[PET-MAD-S 1.6 (machine-learned potential)] Ra2NaAg3Si2S8 (P2): bulk modulus = 45 GPa
[PET-OMAD-S (machine-learned potential)] Ti-W-Ru compound Ti3WRu2 (P4/mmm, No. 123): volume = 14.6 Å³/atom
[PBEsol] Sn4SbAs2 (I-42m, No. 121): density of states within about 0.4 eV of the Fermi level = 0.369 states/eV per atom
[HSE06] Au-Ag-Zn compound Au2Ag3Zn6, (001)-oriented film, thickness ≈ 10 Å, indices referred to the ordered cell, Pt substituted for the outermost Au: work function = 4.60 eV